At the r2SCAN+rVV10 level, polar orthorhombic Hf₀.₅Zr₀.₅O₂ (space group Pca2_1) with 3.12% of the cations replaced by Ga and 3.12% by P (stress-free, one quasi-random Hf15Zr15GaPO64 cell, uniform polarization reversal with oxygen crossing the cation planes, through Pbcm) (remark: not checked against measurements) shows a switching barrier E_b of 150.2 meV per formula unit, an energy difference between the reversed and initial states at fixed dopant positions of 2.4 meV per formula unit and a half of the polarisation reversal 2P_s along the c-axis of 77.2 μC cm⁻². According to r2SCAN, polar orthorhombic ZrO₂ (space group Pca2_1) with 6.25% of the cations replaced by Mg and 12.5% by Ta (stress-free, one quasi-random Zr26Ta4Mg2O64 cell, uniform polarization reversal with the polar and spacer layers swapping roles) (remark: not checked against measurements; another path to the same state is lower) has a switching barrier E_b of 42.5 meV per formula unit. According to HSE06 on r2SCAN+rVV10 geometries, indium-doped HfO₂ in the polar Pca2_1 phase, In on 6.25% of cation sites with compensating V_O on 1.56% of O sites ((001) film at 0% biaxial strain, one quasi-random Hf30In2O63 cell, uniform polarization reversal with oxygen crossing the cation planes, through Pbcm) (remark: not checked against measurements) has a switching barrier E_b of 205.6 meV per formula unit. According to LDA, polar orthorhombic (Pca21) ZrO2 with Ga on 6.25% of the cation sites and compensating vacancies on 1.56% of the O sites ((001) film at -2% biaxial strain, one quasi-random Zr30Ga2O63 cell, uniform polarization reversal through the tetragonal structure) (remark: not checked against measurements) has a switching barrier E_b of 45.2 meV per formula unit, an energy difference between the reversed and initial states at fixed dopant positions of 41.9 meV per formula unit and a half of the polarisation reversal 2P_s along the c-axis of 51.7 μC cm⁻². At the LDA level, wurtzite GaN with Zn on 16.7% of the cation sites and Ti on 16.7% of the cation sites ((0001) film at +2% biaxial strain, one quasi-random Ga32Zn8Ti8N48 cell, uniform polarization reversal through the layered hexagonal structure) (remark: not checked against measurements) shows a switching barrier E_b of 302.8 meV per formula unit, an energy difference between the reversed and initial states at fixed dopant positions of -0.8 meV per formula unit and a half of the polarisation reversal 2P_s along the c-axis of 124.3 μC cm⁻². At the HSE06 on r2SCAN+rVV10 geometries level, polar orthorhombic Hf₀.₅Zr₀.₅O₂ (space group Pca2_1) with 12.5% of the cations replaced by Sc and 6.25% by Mo (stress-free, one quasi-random Hf13Zr13Sc4Mo2O64 cell, uniform polarization reversal with the polar and spacer layers swapping roles) (remark: not checked against measurements; may be too low, as this method's own top may lie elsewhere; another path to the same state is lower) shows a switching barrier E_b of 15.5 meV per formula unit. According to r2SCAN, wurtzite GaN with Ca on 8.33% of the cation sites and Zr on 8.33% of the cation sites ((0001) film at -2% biaxial strain, one quasi-random Ga40Ca4Zr4N48 cell, uniform polarization reversal through the layered hexagonal structure) (remark: not checked against measurements) has a switching barrier E_b of 514.8 meV per formula unit, an energy difference between the reversed and initial states at fixed dopant positions of 14.4 meV per formula unit and a half of the polarisation reversal 2P_s along the c-axis of 131.4 μC cm⁻². According to LDA, lutetium-doped Hf₀.₅Zr₀.₅O₂ in the polar Pca2_1 phase, Lu on 6.25% of cation sites with compensating V_O on 1.56% of O sites ((001) film at 0% biaxial strain, one quasi-random Hf15Zr15Lu2O63 cell, uniform polarization reversal through the tetragonal structure) (remark: not checked against measurements) has a switching barrier E_b of 41.9 meV per formula unit, an energy difference between the reversed and initial states at fixed dopant positions of 9.8 meV per formula unit and a half of the polarisation reversal 2P_s along the c-axis of 51.9 μC cm⁻².